DFT results

When a wurtzite Al₀.₆₇Sc₀.₃₃N(0001) capacitor with short-circuited Cu(111) electrodes (sharp-interface monodomain model, 8 cation planes, ordered supercell with zigzag minority-cation chains, Cu (fcc, Fm-3m) strained to the film's in-plane cell) is calculated with r2SCAN+rVV10 (remark: the same calculation in HSE06 missed its lab check), the electron barrier (interface that the polarization points away from) is 1.67 eV, the electron barrier (interface that the polarization points toward) is 1.39 eV, the hole barrier (interface that the polarization points away from) is 1.57 eV and the hole barrier (interface that the polarization points toward) is 1.85 eV. When a wurtzite Zn₀.₆₇Mg₀.₃₃O(0001) capacitor with short-circuited Al(111) electrodes (8 cation planes thick, ordered alloy with zigzag chains of the rarer cation, fcc Al strained to fit the film, single domain) is calculated with PBEsol with a finer k-mesh on r2SCAN+rVV10 geometries (remark: the same calculation in HSE06 missed its lab check; an electrode reconstructed; an interface reacted; carriers spilled into the film in r2SCAN+rVV10, so barriers and fields reflect a pinned band edge, not the interface), the electron barrier (interface that the polarization points away from) is -0.43 eV, the electron barrier (interface that the polarization points toward) is -0.44 eV, the hole barrier (interface that the polarization points away from) is 2.04 eV and the hole barrier (interface that the polarization points toward) is 2.05 eV. When a SrRuO₃/t-BaTiO₃ (P4mm)/SrRuO₃ (001) junction with RuO₂-terminated electrodes at zero bias (short circuit) (BaO-terminated film of 17 cation planes under -3% biaxial strain, cubic perovskite SrRuO₃ electrodes coherently strained to the film, sharp interfaces, monodomain) is calculated with TASK on r2SCAN+rVV10 geometries (remark: the same calculation in HSE06 missed its lab check; sensitive to the k-mesh; sensitive to spin; carriers spilled into the film in r2SCAN+rVV10, so barriers and fields reflect a pinned band edge, not the interface), the electron barrier (interface that the polarization points away from) is 1.54 eV, the electron barrier (interface that the polarization points toward) is -0.04 eV, the hole barrier (interface that the polarization points away from) is 1.15 eV and the hole barrier (interface that the polarization points toward) is 2.73 eV. We ran RPBE on r2SCAN+rVV10 geometries on the short-circuited TiN(111)/Pca2_1-Hf₀.₅Zr₀.₅O₂(001)/TiN(111) heterostructure with each electrode terminated by its Ti plane (8 cation planes thick, ordered alloy, at +2% biaxial strain, rock-salt TiN strained to fit the film, abrupt single-domain model, polarization counted from cubic fluorite) (remark: the same calculation in HSE06 missed its lab check; a band edge is near the Fermi level in r2SCAN+rVV10, so carriers may spill into the film) and found that its electron barrier (interface that the polarization points away from) is 0.66 eV, its electron barrier (interface that the polarization points toward) is 0.23 eV, its hole barrier (interface that the polarization points away from) is 3.49 eV and its hole barrier (interface that the polarization points toward) is 3.92 eV. We ran r2SCAN+rVV10 on a wurtzite Al₀.₆₇Sc₀.₃₃N(0001) capacitor with short-circuited Mo(110) electrodes (8 cation monolayers, alloy ordered with zigzag chains of the minor cation, misfit taken up by straining the bcc Mo, atomically abrupt interfaces, no domain walls) (remark: the same calculation in HSE06 missed its lab check) and found that its electron barrier (interface that the polarization points away from) is 1.06 eV, its electron barrier (interface that the polarization points toward) is 1.43 eV, its hole barrier (interface that the polarization points away from) is 2.29 eV and its hole barrier (interface that the polarization points toward) is 1.92 eV. We ran PBEsol with a finer k-mesh on r2SCAN+rVV10 geometries on a short-circuited capacitor of tetragonal P4mm PbTiO₃(001) with VN(001) electrodes (17 cation planes thick, ending in PbO, rock-salt VN strained to fit the film, abrupt single-domain model) (remark: the same calculation in HSE06 missed its lab check; the electrode is strained by up to 5.3%; carriers spilled into the film in r2SCAN+rVV10, so barriers and fields reflect a pinned band edge, not the interface) and found that its electron barrier (interface that the polarization points away from) is -0.06 eV, its electron barrier (interface that the polarization points toward) is 0.01 eV, its hole barrier (interface that the polarization points away from) is 1.77 eV and its hole barrier (interface that the polarization points toward) is 1.70 eV. When a SrNbO₃/t-PbZr₀.₅Ti₀.₅O₃ (P4mm)/SrNbO₃ (001) junction with SrO-terminated electrodes at zero bias (short circuit) (17 cation planes thick, ending in (Zr,Ti)O2, ordered alloy, cubic perovskite SrNbO3 strained to fit the film, abrupt single-domain model) is calculated with HSE06 band edges on the r2SCAN+rVV10 line-up (remark: this method missed its lab check; sensitive to the k-mesh; carriers spilled into the film in r2SCAN+rVV10, so barriers and fields reflect a pinned band edge, not the interface), the electron barrier (interface that the polarization points away from) is 0.69 eV, the electron barrier (interface that the polarization points toward) is -0.18 eV, the hole barrier (interface that the polarization points away from) is 2.85 eV and the hole barrier (interface that the polarization points toward) is 3.72 eV. We ran LDA on r2SCAN+rVV10 geometries on a wurtzite-structured AlN(0001) thin film with zirconium (0001) top and bottom electrodes shorted together (8 cation planes thick, hcp Zr strained to fit the film, single domain) (remark: the same calculation in HSE06 missed its lab check; an electrode reconstructed; an interface reacted) and found that its electron barrier (interface that the polarization points away from) is 1.86 eV, its electron barrier (interface that the polarization points toward) is 2.30 eV, its hole barrier (interface that the polarization points away from) is 2.47 eV and its hole barrier (interface that the polarization points toward) is 2.03 eV.